Simulation summary

Hf15SiO32 (space group P1, #1) by r²SCAN → formation energy per atom -3.69 eV per atom
MnCo3Ge2 (space group P-3m1, #164) by r²SCAN → μ0M 1.02 T, P(EF) 58 %
Ag2Hf(PO4)2 (space group P-3) by r²SCAN → convex hull distance ΔE_hull 51 meV/atom, energy of cohesion 5.45 eV per atom, crystal density 5.27 g cm⁻³, DFT+SOC formation energy -2.251 eV per atom
Nd3IrO7 (space group P21/c) by r²SCAN → Nd 5d electron count per atom (filled states) 1.2, occupied Nd 5d band centre relative to the VBM -3.09 eV, Ir 5d electron count per atom (filled states) 6.4, occupied Ir 5d band centre relative to the VBM -4.15 eV, O 2p electron count per atom (filled states) 4.9, occupied O 2p band centre relative to the VBM -2.85 eV